Computed values

| compound | symmetry | system | method | result |
|---|---|---|---|---|
| MoLaO3 | R-3c | - | DFT-r2SCAN | density ρ 7.16 g/cm^3; decomposition energy (negative if stable) 98 meV atom⁻¹; cohesive energy per atom 6.40 eV atom⁻¹ |
| β-KSiH3 | - | - | DFT-r2SCAN | density ρ 1.47 g/cm^3; decomposition energy (negative if stable) 42 meV atom⁻¹; cohesive energy per atom 2.69 eV atom⁻¹ |
| Bi2MnBa2 | Ibam | - | r2SCAN+rVV10 | density ρ 6.57 g/cm^3; decomposition energy (negative if stable) -20 meV atom⁻¹; cohesive energy per atom 3.51 eV atom⁻¹ |
| Au4La3Si4 | Pmmn | - | DFT-r2SCAN | density ρ 9.12 g/cm^3; decomposition energy (negative if stable) 34 meV atom⁻¹; cohesive energy per atom 4.83 eV atom⁻¹; DOS(EF) 0.49 per eV per atom |
| ZrSnB2O6 | R-3 | - | DFT-r2SCAN | density ρ 4.48 g/cm^3; decomposition energy (negative if stable) 81 meV atom⁻¹; cohesive energy per atom 6.46 eV atom⁻¹ |
| RbYC2O6 | R-3m | - | DFT-r2SCAN | density ρ 3.32 g/cm^3; decomposition energy (negative if stable) 11 meV atom⁻¹; cohesive energy per atom 6.02 eV atom⁻¹ |
| SrMnPt2(CN)4 | C2/m | - | DFT-r2SCAN | density ρ 5.34 g/cm^3; decomposition energy (negative if stable) 365 meV atom⁻¹; cohesive energy per atom 5.61 eV atom⁻¹; DOS(EF) 0.16 per eV per atom |
| BeB2O4 | Cc | nonmagnetic calculation | DFT-r2SCAN | density ρ 3.16 g/cm^3; cohesive energy per atom 6.58 eV atom⁻¹ |